Computed values

When the indium–vacancy complex (In$_\text{Ga}$–V$_\text{Ga}$) in GaN (charge 0, spin 3/2, about Cs symmetry, nucleus: Ga with 4 N at 1.92 to 1.95 Å, 5.2 Å from the atom with the most spin, mean of 2 alike) is calculated with hybrid DFT (HSE06) (remark: the isotropic part lacks core polarization), the ⁶⁹Ga principal hyperfine coupling constant (smallest in magnitude) is -32.2 MHz, the ⁶⁹Ga A-tensor eigenvalue of intermediate magnitude is -32.8 MHz and the ⁶⁹Ga principal hyperfine coupling constant (largest in magnitude) is -33.3 MHz.
We ran hybrid DFT (HSE06) on the germanium–nitrogen complex (Ge$_\text{Ga}$–N$_\text{O}$) in monoclinic Ga$_{2}$O$_{3}$ (charge +1, spin 1/2, on the Ga site with 4 O at a mean 1.84 Å and the O site with 3 Ga at a mean 1.87 Å, about C1 symmetry, nucleus: Ga with 4 O at 1.82 to 1.87 Å, 3.39 Å from the atom with the most spin) (remark: the isotropic part lacks core polarization) and found that its ⁶⁹Ga principal hyperfine coupling constant (smallest in magnitude) is -6.99 MHz, its ⁶⁹Ga A-tensor eigenvalue of intermediate magnitude is -8.16 MHz and its ⁶⁹Ga principal hyperfine coupling constant (largest in magnitude) is -8.23 MHz.
When the tellurium–hydrogen complex (Te$_\text{P}$–H$_\text{i}$) in GaP (charge +1, spin 1/2, about Cs symmetry, nucleus: Ga with 3 P at 2.32 to 2.36 Å, 1 H at 2.61 Å and 1 Te at 2.66 Å, 3.69 Å from the atom with the most spin) is calculated with hybrid DFT (HSE06) (remark: this charge is never the stable one; the isotropic part lacks core polarization), the ⁶⁹Ga principal hyperfine coupling constant (smallest in magnitude) is 313 MHz, the ⁶⁹Ga A-tensor eigenvalue of intermediate magnitude is 313 MHz and the ⁶⁹Ga principal hyperfine coupling constant (largest in magnitude) is 346 MHz.